DFT results

[TASK] interstitial C near the interface of SiO2 on 4H-SiC(1-100), 1.1 Å into the amorphous SiO2 from interface 1, bonded to 1 C + 1 O at charge +2, bonded to 1 O + 2 Si at charge -2 (remark: one site in one model; the same calculation in HSE06 missed its lab check): transition level above valence band of 4H-SiC (+1/0) = 1.02 eV
[r2SCAN] interstitial H near the interface of Al2O3 on 4H-SiC(0001), 2.5 Å into the 4H-SiC from interface 1, the Si face, (0001), of 4H-SiC against Al2O3, bonded to 1 C + 1 Si at charge +1, bonded to 3 Si at charge -1 (remark: one site in one model; a metastable level in HSE06; its depth differs with its charge; the same calculation in HSE06 missed its lab check): transition level above valence band of 4H-SiC (+1/0) = 2.32 eV